{"compound": "clean (110) surface of tungsten in comparison with amorphous SiO2 bearing 4.1 OH per square nanometer", "system": "initial uptake of WCl5 after the inhibitor bis(dimethylamino)dimethylsilane (100 Pa; a layer with a one-molecule gap in each cell wherever it stays), at 10 Pa precursor", "method": "transition-state theory on r2SCAN+rVV10 (no better than guessing on published processes)", "remark": "this method missed its lab check on sticking probabilities; first steps on ideal surfaces, not a film's selectivity; one patch of a glass that a learned potential made; the slab has a lower form; this approach missed its lab check on selectivity; uptake on W(110) may be too high", "decadic logarithm of the uptake rate ratio r(W(110))/r(SiO2) at 250 °C": 5.6}